Within r2SCAN, CaPO3 (C2/m) is found to have a formation energy per atom of -2.89 eV/atom.
Within r2SCAN, CaLa4Ti4O15 (P-3c1) is found to have a formation energy per atom of -3.60 eV/atom.
Na2CdSnTe4 (I-42m) was studied in r2SCAN+rVV10, where its formation energy per atom equals -0.64 eV/atom.
Ra2SrBr6 (I4/mmm) was studied in r2SCAN+rVV10, where its formation energy per atom equals -2.45 eV/atom.